According to DFT (r2SCAN), Ni_i in MgO has a nearest-neighbour Ni–O distance, charge state +3 of 1.79 Å, a nearest-neighbour Ni–O distance, charge state +2 of 1.76 Å, a nearest-neighbour Ni–O distance, charge state +1 of 1.79 Å and a nearest-neighbour Ni–O distance, charge state 0 of 1.81 Å.
At the hybrid DFT (HSE06) level, Ni_Ti in rutile TiO2 (remark: this charge state isn't settled) shows a nearest-neighbour Ni–O distance, charge state -4 of 2.03 Å and a Ni displacement from the ideal lattice site, charge state -4 of 0.00 Å.